monoclinic Mg3Te2Se (Cc, No. 9) by r2SCAN+rVV10 -> density 3.67 g/cm³, energy above competing phases 18 meV/atom, cohesive energy 3.35 eV/atom